the aqueous cleavage of the Sn-O bond of Sn(OH)2F-OSn(OH)3 (a cluster model of SnO2) by HF, 3 further explicit waters, etchant at 1 mol/L, a path on which the metal first binds the new group / ωB97M-V/SMD//B3LYP-D4 (remark: this method missed its lab check; rough, as its top isn't a saddle; the metal has fewer neighbors than in many solids, so may react far more easily than its film; the metal may hold too few waters; ωB97M-V's barriers on metals are below measured ones; forms with a further bridge, which can be much lower, were left out) / gas-phase electronic energy component of the Gibbs free energy of activation at 25 °C: 32.7 kJ mol⁻¹ / continuum solvation contribution to the Gibbs energy of activation at 25 °C: 23.3 kJ mol⁻¹ / ZPE contribution to ΔG‡ at 25 °C: -0.2 kJ mol⁻¹ / thermal enthalpy component of the free energy barrier at 25 °C: -4.0 kJ mol⁻¹ / entropic component of the activation free energy (−TΔS, 25 °C): 7.8 kJ mol⁻¹
aqueous oxidation of the Si-Si bond of Si(SiH3)(PH2)(OH)-SiH3 (a cluster model of silicon with phosphorus) by H2O2, stepwise oxidation mechanism, 3 additional explicit waters, etchant concentration 1 mol/L / ωB97M-V/SMD//B3LYP-D4 (remark: this method missed its lab check) / gas-phase electronic energy component of the Gibbs free energy of activation at 25 °C: 39.7 kJ mol⁻¹ / continuum solvation contribution to the Gibbs energy of activation at 25 °C: 18.9 kJ mol⁻¹ / ZPE contribution to ΔG‡ at 25 °C: -1.2 kJ mol⁻¹ / thermal enthalpy component of the free energy barrier at 25 °C: -0.1 kJ mol⁻¹ / entropic component of the activation free energy (−TΔS, 25 °C): 52.9 kJ mol⁻¹
aqueous cleavage of the Ti-N bond of Ti(OOH)(OH)2-NHTi(OH)3 (a cluster model of titanium nitride in peroxide) by HF, 3 additional explicit waters, etchant concentration 1 mol/L, via initial coordination of the entering group to the metal / ωB97M-V/SMD//B3LYP-D4 (remark: this method missed its lab check; the metal has fewer neighbors than in many solids, so may react far more easily than its film; the metal may hold too few waters; ωB97M-V's barriers on metals are below measured ones; forms with a further bridge, which can be much lower, were left out) / gas-phase electronic energy component of the Gibbs free energy of activation at 25 °C: 53.6 kJ mol⁻¹ / continuum solvation contribution to the Gibbs energy of activation at 25 °C: -14.2 kJ mol⁻¹ / ZPE contribution to ΔG‡ at 25 °C: -6.6 kJ mol⁻¹ / thermal enthalpy component of the free energy barrier at 25 °C: -0.1 kJ mol⁻¹ / entropic component of the activation free energy (−TΔS, 25 °C): 0.6 kJ mol⁻¹
HF2⁻ attack in aqueous solution that breaks the Si–Si bond of SiH(OH)-Si on a (100)-type edge of a ten-atom silicon cage passivated with hydrogen, associative attack at 1 molar etchant, with 3 more water molecules included explicitly / ωB97M-V/SMD//B3LYP-D4 (remark: this method missed its lab check; the vibrations don't confirm a saddle) / gas-phase electronic energy component of the Gibbs free energy of activation at 25 °C: -130.6 kJ mol⁻¹ / continuum solvation contribution to the Gibbs energy of activation at 25 °C: 122.4 kJ mol⁻¹ / ZPE contribution to ΔG‡ at 25 °C: 7.2 kJ mol⁻¹ / thermal enthalpy component of the free energy barrier at 25 °C: 0.3 kJ mol⁻¹ / entropic component of the activation free energy (−TΔS, 25 °C): 52.0 kJ mol⁻¹